V-Ru compound V8Ru (I4/mmm), (101) facet, t_film = 5.6 Å | r2SCAN | surface energy 3.07 J/m²